{"compound": "thermal ALD of TiSi2 on Si/Ti-terminated C54-TiSi2(131) (axes a < b < c) from TiCpCl3, then SiH3Cl", "system": "doses: 10 Pa for 2 s then 100 Pa for 10 s, with 5 s purges", "method": "a mean-field microkinetic model on optB88-vdW//rev-vdW-DF2 (worse than guessing on published processes)", "remark": "this model missed its lab check; the model has no sink for the precursor's carbon, so any that stays limits growth; saturation is unsure, as dense layers rebuild the surface; no growth of TiSi2, with solid SiC favoured; that may be false, as this functional puts deposition too far uphill", "net Si GPC at 100 °C [atoms/nm²]": 0.00, "net Ti GPC at 100 °C [atoms/nm²]": 0.00, "net Si GPC at 200 °C [atoms/nm²]": 0.00, "net Ti GPC at 200 °C [atoms/nm²]": 0.00, "net Si GPC at 300 °C [atoms/nm²]": 0.00, "net Ti GPC at 300 °C [atoms/nm²]": 0.00}